DFT results

InGaZnO4 (amorphous, quench rate = 270 K/ps), O atom (bonded to 3 Ga at 1.84 to 1.89 Å), defect-free, quenched sample 5 / LAK on r²SCAN geometries (remark: such values missed their lab check; a learned potential made the glass) / ¹⁷O QCC (C_Q) 4.47 MHz